Calculated properties

At the LDA level, N1 W1 Zr1 in Imma (lattice parameters set to TiWN values) shows a D(E) averaged from about 0.2 eV below to about 0.2 eV above E<sub>F</sub> of 0.366 states/eV per atom.

According to PBEsol, N3 Nb2 Ta1 in Amm2 has a D(E) averaged from about 0.2 eV below to about 0.2 eV above E<sub>F</sub> of 0.099 states/eV per atom.

According to PBEsol, Cu5 S1 Sc1 in P4/mmm (lattice parameters set to ScPd<sub>5</sub>S values) has a D(E) averaged from about 0.2 eV below to about 0.2 eV above E<sub>F</sub> of 0.509 states/eV per atom.

At the PBEsol level, Si2C in I-4m2 shows a D(E) averaged from about 0.2 eV below to about 0.2 eV above E<sub>F</sub> of 0.219 states/eV per atom, a Drude ħω_p (rms average over x, y and z) of 4.320 eV, an in-plane Drude plasma frequency of 5.124 eV, a free-carrier plasma energy in the c direction of 1.867 eV, a mean ρ<sub>0</sub> × λ over crystal directions of 19.19 10⁻¹⁶ Ω m² and an ab-plane ρ × λ of 13.81 10⁻¹⁶ Ω m².

According to LDA, Hf1 Si2 Ta2 Zr1 in I4mm has a D(E) averaged from about 0.2 eV below to about 0.2 eV above E<sub>F</sub> of 0.476 states/eV per atom.

According to r²SCAN-L, Ge1 Si1 Ta2 V2 in P4mm has a D(E) averaged from about 0.2 eV below to about 0.2 eV above E<sub>F</sub> of 0.564 states/eV per atom.

According to LDA, Al3 La1 Zn1 in I-4m2 has a D(E) averaged from about 0.2 eV below to about 0.2 eV above E<sub>F</sub> of 0.287 states/eV per atom.

At the PBEsol level, Ge1 Sn1 Sr1 Zn2 in I4mm shows a D(E) averaged from about 0.2 eV below to about 0.2 eV above E<sub>F</sub> of 0.262 states/eV per atom, a Drude ħω_p (rms average over x, y and z) of 3.992 eV, an in-plane Drude plasma frequency of 4.361 eV, a free-carrier plasma energy in the c direction of 3.124 eV, a mean ρ<sub>0</sub> × λ over crystal directions of 23.91 10⁻¹⁶ Ω m² and an ab-plane ρ × λ of 21.18 10⁻¹⁶ Ω m².